Calculated properties

Calculations on the W_Ti defect (site 1 of 2) in Ti4MoC5 (R-3m, no. 166) (substituted fraction x = 1/16) with DFT-r2SCAN yield an a of 3.056 Å, a lattice parameter c of 37.63 Å, an average distance from the dopant site to its 6 nearest neighbors of 2.155 Å and a ΔV_atom/V_atom of -0.064 %.

With r2SCAN+SOC, we obtain for In substituting for Au (12-fold site) in Au5SiSb (P4/mmm) (1 in 20) an electronic DOS in a window of about ±0.4 eV centered on the Fermi energy of 0.270 states/eV per atom.

Calculations on MoOICl3 (P1) with ωB97X yield a calculated energy band gap of 5.04 eV.

With DFT-PBEsol, we obtain for MoNi2 (I4/mmm, no. 139) (remark: without LO-TO splitting) an ω_max(Γ) of 271 1/cm.